Calculations on a surface Ru atom (bonded to 6 Al and 4 Ru, and to F of the adsorbate; 0.1 Å above the adsorbate-free surface's top heavy atom; one of 3 alike) beside reacted WF6 (split into F4W (on Al and Ru) and 2 × F (on Al and Ru)) on bare RuAl(110) (coverage 1.00 per nm²) with PBEsol ΔSCF on r2SCAN+rVV10 geometries (remark: its lab check passed, but had no case like this; other products may be lower) yield a ruthenium 3d5/2 core-electron binding energy shift (ΔCEBE) from the same level in the substrate of -0.03 eV.